Simulation summary

reaction HI* → H* + I* on Ru(0001) precovered with 1.3 dmpd per nm², 1.59 nm² cell, dmpd: 2,4-dimethylpentadienyl by harmonic transition-state theory on r²SCAN+rVV10//rev-vdW-DF2 (remark: the same calculation in rev-vdW-DF2 missed its lab check on clean surfaces' barriers; an adsorbed state may be short-lived; the saddle is mainly another motion than the bond's breaking) → log₁₀ of the forward rate constant kf (s⁻¹) at 200 °C 9.7, log₁₀ of the forward rate constant kf (s⁻¹) at 300 °C 10.2, log₁₀ of the forward rate constant kf (s⁻¹) at 400 °C 10.6